First-principles data

CoNi$_3$Si$_8$ in Pm$\bar{3}$m, neutral V$_\text{Co}$ center, Co-rich regime by r2SCAN -> defect formation energy 3.51 eV
B$_4$Y in P4/mbm, neutral V$_\text{Y}$ center, Y-rich regime by r2SCAN -> defect formation energy 4.64 eV
RuTiV$_2$ in Immm, neutral v$_\text{V}$ center, V-rich regime by r2SCAN -> defect formation energy 3.29 eV
Hf$_2$S in P6$_3$/mmc, neutral V$_\text{Hf}$ center, Hf-rich regime by r2SCAN -> defect formation energy 2.70 eV
NiRh$_5$V$_2$ in I4/mmm, neutral v$_\text{Ni}$ center, Ni-rich regime by r2SCAN -> defect formation energy 2.28 eV
Cu$_2$NbPd$_9$ in P4/mmm, neutral V$_\text{Nb}$ center, Nb-rich regime by r2SCAN -> defect formation energy 2.80 eV
C$_7$V$_8$ in P4$_3$32, neutral v$_\text{C}$ center, lattice site 12d, (x, y, z) = (0.12, 0.37, 0.88), μ_C at the C-rich limit by r2SCAN -> defect formation energy 1.08 eV
BiMg$_2$O$_6$P in Cmcm, neutral V$_\text{Bi}$ center, Bi-rich regime by r2SCAN -> defect formation energy 6.94 eV
orthorhombic BCr$_2$, neutral V$_\text{Cr}$ center, Wyckoff position 16g (0.12, 0.12, 0.54), Cr-rich limit by r2SCAN -> defect formation energy 3.01 eV
CuBe in Pm-3m, neutral Be vacancy, Be-rich by r2SCAN -> defect formation energy 1.08 eV
ordered In$_{0.5}$Ga$_{0.5}$F$_3$ in R$\bar{3}$, neutral V$_\text{In}$ center, In-rich regime by r2SCAN -> defect formation energy 14.79 eV
As$_2$BRb$_3$ in C2/c, neutral V$_\text{B}$ center, B-rich regime by r2SCAN+rVV10 -> defect formation energy 0.68 eV
Na4CP2O7·2H2O in P-4, neutral O vacancy, site 4h at 0.16 0.82 0.35, O-rich by r2SCAN+rVV10 -> defect formation energy 3.55 eV
Al$_9$Sr$_5$ in R$\bar{3}$m, neutral V$_\text{Al}$ center, Wyckoff 6c, x = 0, y = 0, z = 0.38, aluminum-rich by r2SCAN -> defect formation energy 1.37 eV
Ag$_6$O$_8$SeSi in I4$_1$/amd, neutral V$_\text{Si}$ center, Si-rich regime by r2SCAN -> defect formation energy 11.92 eV
Ba$_4$Nb$_{14}$O$_{23}$ in Cmmm, neutral V$_\text{Ba}$ center, Ba-rich regime by r2SCAN -> defect formation energy 4.04 eV
CInTi$_2$ in P6$_3$/mmc, neutral V$_\text{C}$ center, C-rich regime by r2SCAN -> defect formation energy 3.67 eV
ordered Mg$_{0.5}$Hg$_{0.5}$Se in P3m1, neutral V$_\text{Hg}$ center, Hg-rich regime by r2SCAN+rVV10 -> defect formation energy 2.30 eV
CGaMn$_3$ in Pm$\bar{3}$m, neutral V$_\text{C}$ center, C-rich regime by r2SCAN -> defect formation energy 0.24 eV
C$_3$CsMnN$_3$S$_3$ in P2$_1$/c, neutral V$_\text{Cs}$ center, Cs-rich regime by r2SCAN -> defect formation energy 3.82 eV
Li$_2$Tl in Cmcm, neutral V$_\text{Tl}$ center, Tl-rich regime by r2SCAN -> defect formation energy 1.25 eV
Ba$_2$GaGeN in P2$_1$/m, neutral V$_\text{N}$ center, N-rich regime by r2SCAN+rVV10 -> defect formation energy 1.51 eV
CuLuO$_3$ in Pnma, neutral V$_\text{Lu}$ center, Lu-rich regime by r2SCAN -> defect formation energy 13.38 eV
Mn$_7$Pd$_9$ in I4/mmm, neutral V$_\text{Pd}$ center, 2b site (0, 0, 0.5), under Pd-rich conditions by r2SCAN -> defect formation energy 1.55 eV